## Co2GaAl (Fm-3m)
r2SCAN+SOC results
magnetic anisotropy constant: 0.17 MJ/m³
magnetic anisotropy energy: 0.024 meV per magnetic atom

## Ca2Cr2N3 (No. 12)
r2SCAN+SOC results
magnetic anisotropy constant: 0.10 MJ/m³
magnetic anisotropy energy: 0.029 meV per magnetic atom

## Bi2AlCrO6 (R3)
r2SCAN+SOC results
magnetic anisotropy constant: 0.042 MJ/m³
magnetic anisotropy energy: 0.030 meV per magnetic atom

## CaCo4Ga8 (No. 139)
r2SCAN+SOC results
magnetic anisotropy constant: 0.22 MJ/m³
magnetic anisotropy energy: 0.063 meV per magnetic atom

## Y2Co2Al (No. 71)
r2SCAN+SOC results
magnetic anisotropy constant: 0.20 MJ/m³
magnetic anisotropy energy: 0.060 meV per magnetic atom
magnetic anisotropy field: 1.8 T
magnetic hardness parameter: 1.81
bound on the energy product: 15 kJ/m³

## Ni2RhPt8 (C2/m)
r2SCAN+SOC results
magnetic anisotropy constant: 1.66 MJ/m³
magnetic anisotropy energy: 0.55 meV per magnetic atom
magnetic anisotropy field: 11 T
magnetic hardness parameter: 3.71
bound on the energy product: 30 kJ/m³